DFT results

compound & symmetry & method & B$_0$ [GPa] \\
\hline
Ta$_8$Ru$_3$Zn & P4/mmm & r²SCAN & 232 \\
Mg2NaAlTe4 & I-42m & MACE-MPA-0 (machine-learned potential) & 28 \\